{"compound": "Cu2GaAlS4", "space_group": "P1", "method": "r2SCAN0", "calculated band gap [eV]": 2.42}
{"compound": "L12 HfPt3", "space_group": "Pm-3m", "method": "vdW-DF-cx", "calculated band gap [eV]": 0.00}
{"compound": "Pt5Si3", "space_group": "Pbam", "method": "DFT-PBEsol", "calculated band gap [eV]": 0.00}
{"compound": "TiAgGe2", "space_group": "P4/nmm", "system": "on the lattice of HfAgGe2", "method": "hybrid DFT (HSE06)", "calculated band gap [eV]": 0.00}
{"compound": "MnFe5CoGe", "space_group": "P2/m", "system": "+1% biaxial strain in the (100) plane", "method": "DFT-PBEsol", "calculated band gap [eV]": 0.00}
{"compound": "Mo2As2P", "space_group": "Imm2", "system": "Imm2 order with 30% unlike pairs", "method": "HISS", "calculated band gap [eV]": 0.00}
{"compound": "In3Te4", "space_group": "R-3m", "system": "-1.5% uniaxial strain along [0001]", "method": "HSE06+D3(BJ)", "calculated band gap [eV]": 0.00}
{"compound": "CuScSeTe", "space_group": "R3m", "system": "-4.5% uniaxial strain along [11-20], other dimensions held", "method": "DFT (r2SCAN)", "calculated band gap [eV]": 0.00}